1. gaseous Ga2(NMe2)4(Me)2 in the saturated vapor over solid Ga2(NMe2)4(Me)2, molecular crystal in P21/c with Z = 4 in the primitive cell, ordered approximant of a disordered structure: r²SCAN-D4//rev-vdW-DF2 (remark: the same calculation in rev-vdW-DF2 missed its lab check on differences between like compounds; melting and decomposition are ignored; this method overstates metal-organics' vapor pressures, on average over tenfold) mole fraction at the temperature giving a vapor pressure of 1 Torr 1
2. gaseous Ir(PF3)2, name: bis(trifluorophosphine)iridium: binary-encounter-Bethe (BEB) theory on Hartree-Fock orbitals with an ωB97M-V threshold (remark: not checked against measurements; Hartree-Fock's electronic state may differ from DFT's) 10 eV total electron ionisation (EI) cross-section 0.210 Å², 12 eV total electron ionisation (EI) cross-section 0.805 Å², 15 eV total electron ionisation (EI) cross-section 2.01 Å², 20 eV total electron ionisation (EI) cross-section 4.02 Å², 30 eV total electron ionisation (EI) cross-section 8.58 Å², 50 eV total electron ionisation (EI) cross-section 13.3 Å²
3. baddeleyite-type HfO₂, interstitial Ir, total spin moment of 0 μB in the +3 charge state and 1 μB in the +2 charge state: DD-r²SCAN (remark: a lower electronic state was found; such values missed their lab check) E(q = +3, R_eq of q = +2) − E(q = +3, R_eq of q = +3) 1.98 eV, Huang–Rhys factor for lattice relaxation after the charge-state change +2 → +3, evaluated in charge state +3 48, 1D effective phonon energy ħΩ, charge +3, +3/+2 CCD 38 meV, E(q = +2, R_eq of q = +3) − E(q = +2, R_eq of q = +2) 2.67 eV, Huang–Rhys factor for lattice relaxation after the charge-state change +3 → +2, evaluated in charge state +2 67, 1D effective phonon energy ħΩ, charge +2, +3/+2 CCD 38 meV
4. *CoCl₂ + *SiH₃ → *CoCl + *SiH₃Cl on the mixed Co/Si-terminated CoSi(100) surface: harmonic transition-state theory on optB88-vdW//rev-vdW-DF2 (remark: the same calculation in rev-vdW-DF2 missed its lab check on barriers) 200 °C forward rate constant per site at unit coverages, log10(k/s⁻¹) 4.5, 300 °C forward rate constant per site at unit coverages, log10(k/s⁻¹) 6.1, 400 °C forward rate constant per site at unit coverages, log10(k/s⁻¹) 7.1, log10 of the site-normalized backward rate constant in s⁻¹ at unit coverages, 300 °C 9.3
5. Cl on O's site in amorphous InGaZnO4 (cooled at 270 K/ps), at an O site originally bonded to Ga at 1.82 Å, Ga at 1.84 Å, In at 2.31 Å: r²SCAN (remark: a learned potential made the glass; not checked against measurements; one site in one model; may include the glass's own relaxation; includes a lasting rearrangement of the glass) (-/+) defect level below the bottom of the conduction band -0.46 eV
6. diamond cubic Si (Fd-3m), Al on Si's site next to S on Si's site, charge 0, spin 1/2, about Cs symmetry, nucleus: Si with 4 Si at 2.35 to 2.36 Å, 5.78 Å from the atom with the most spin: HSE06 spin density integrated over the atom's Voronoi cell 0.015 electrons, spin-up minus spin-down s occupation in the atom's PAW sphere 0.003 electrons, l = 1 component of the spin population in the atom's PAW sphere 0.004 electrons
7. symmetric Σ17 [001] tilt boundary on (530) in RhAl with the CsCl structure: PBEsol (remark: not checked against measurements) grain boundary energy per unit area 1.577 J m-2
8. vapor-phase FeH(CO)₃ splitting into neutral FeH(CO)₂ and CO fragments: ωB97M-V//ωB97X-D3(BJ) (remark: not checked against measurements; far from the other functionals; a ground state's spin is unsure) energy required to break the bond at T = 0 K 1.30 eV
9. film of Hf₀.₅Zr₀.₅O₂ on SiO₂-covered Si(001), O atom (bonded to 2 Si at 1.61 to 1.64 Å with an angle of 147°; 2.6 Å into the amorphous SiO2 from the Si/SiO2 interface at the channel's lower face) in a stack: HSE06 ΔSCF (remark: atoms' shifts narrowly missed their lab check; one small model of the interface) O 1s core-electron binding-energy shift ΔE_b against the interior average of the amorphous SiO₂ on the top face of the channel -0.01 eV
10. non-crystalline SiO₂, one Cl2 molecule, energetically preferred site in one glass model, centered 3 Å from the nearest atom of the unperturbed network, closest approach Cl–O at 2.80 Å: r²SCAN on r²SCAN+rVV10 geometries (remark: not checked against measurements; a learned potential made the glass) dissolution energy (referenced to the free gas, negative if favorable) -0.01 eV
11. orthorhombic Cu₃Al (Pmmn, #59), anti-site disordering, long-range order parameter S = 0.00, with 1 fully ordered and 0 fully disordered: PBEsol r.m.s. atomic displacement √⟨u²⟩ relative to the lattice sites 0.08 Å, largest principal strain against the perfect crystal at equal volume (in any cell, uncertain by up to 2 points) 0.5 %
12. subsurface interstitial O under the Si-terminated PtSi(011) surface, axes b < a < c, the most weakly bound atom of an adsorbed layer of 10.1 O atoms/nm² (8 per cell), with the others left on the surface, most stable site up to 2.37 Å deep: BEEF-vdW on rescaled rev-vdW-DF2 geometries (remark: the same calculation in rev-vdW-DF2 missed its lab check on pure metals; a host atom moved far off its site; metastable, as a structure with a displaced host atom lies over 1 eV lower; reference state: metastable, as a structure with a displaced host atom lies over 1 eV lower) relative energy vs. surface O -0.29 eV
13. missing Al atom at the 180° domain boundary on (213̄0) in wurtzite-phase AlN, IDB* with kinks 2.5 u.c. apart, migration step = shift of the existing kinks, q = -3, A_wall = 82 Å² per defect: PBEsol on r²SCAN+rVV10 geometries (remark: not checked against measurements; a lower path may be missing; uncorrected for its images' field, which can attract the wall) migration barrier for the domain-wall step through the defect, easier direction 0.248 eV, activation energy of the single wall step that crosses the defect, taken in the harder direction 0.258 eV, overall energy barrier for the domain wall to pass the defect, easier direction 1.547 eV, ΔE_barrier for the DW to pass the defect, overall, harder direction 1.741 eV
14. reaction Rh(acac)3* + H* → Rh(acac)2* + Hacac* on Rh(111) precovered with 5.1 H per nm², 1.57 nm² cell, Hacac: acetylacetone (enol), acac: acetylacetonate: harmonic transition-state theory on optB88-vdW//rev-vdW-DF2 (remark: the same calculation in rev-vdW-DF2 missed its lab check on clean surfaces' barriers; the barrier may be too low, as DFT didn't follow the whole path; DFT didn't follow the whole path; may be too fast, as any rise to the separated fragments isn't counted) 200 °C forward rate constant per site at unit coverages, log10(k/s⁻¹) -2.4, 300 °C forward rate constant per site at unit coverages, log10(k/s⁻¹) 0.4, 400 °C forward rate constant per site at unit coverages, log10(k/s⁻¹) 2.4
15. amorphous InGaZnO_x (In/Ga/Zn molar ratio 2/2/1), O atom (bonded to 3 Ga at 1.85 to 1.99 Å) (the higher in coupling of 2 such), quenched structure 7, no defects: r²SCAN (remark: such values missed their lab check; a learned potential made the glass) C_Q (e²qQ/h) of ¹⁷O 5.71 MHz, asymmetry η_Q of the quadrupole coupling tensor 0.43
16. reaction Ir(EtCp)(chd)(g) + 9/2 CH3CH2OH(g) → Ir(s) + 9/2 CH3CHO(g) + 13/2 C2H4(g), chd: 1,3-cyclohexadiene: rev-vdW-DF2 (remark: this method missed its lab check, putting depositions too far uphill) electronic energy of reaction 5.08 eV, ΔG_rxn (200 °C, each gas at 1 bar) -0.34 eV, ΔG_rxn (300 °C, each gas at 1 bar) -1.30 eV, ΔG_rxn (400 °C, each gas at 1 bar) -2.26 eV